r²SCAN+rVV10 predicts that tetragonal cadmium telluride (#136) has a magnetic moment of 0.00 Bohr magnetons per atom. r²SCAN predicts that La2N (R-3m) has a largest site-resolved magnetic moment of 0.09 μ_B, a saturation magnetic polarisation J_s of 0.11 T, an abs(P(E_F)) of 28 % and a magnetic energy difference ΔE = E_other − E_FM (lowest-energy other order) of 39.4 meV per magnetic atom.